At the r2SCAN+rVV10 level, Na$_{2}$AgGaBi$_{2}$ (P3m1) shows a G-modulus of 15 GPa and a Young's modulus of 40 GPa.
At the r²SCAN level, Ru$_{3}$B$_{4}$ (Immm) shows a G-modulus of 99 GPa and a Young's modulus of 268 GPa.
At the r2SCAN+rVV10 level, Fr$_{2}$Te (Fm-3m) shows a G-modulus of 4 GPa and a Young's modulus of 10 GPa.
At the r²SCAN level, Pd$_{3}$Cu$_{4}$Ag (Im-3m) shows a G-modulus of 51 GPa and a Young's modulus of 139 GPa.
According to r²SCAN, KNbSe$_{2}$ (P6$_{3}$/mmc) has a G-modulus of 39 GPa and a Young's modulus of 98 GPa.
According to r²SCAN, Ce$_{2}$Co$_{12}$P$_{7}$ (P-6) has a G-modulus of 105 GPa and a Young's modulus of 268 GPa.
At the r²SCAN level, AlBO$_{3}$ (C2/c) shows a G-modulus of 178 GPa and a Young's modulus of 432 GPa.
At the r²SCAN level, ZnMnO$_{2}$ (I-42d) shows a G-modulus of 30 GPa and a Young's modulus of 84 GPa.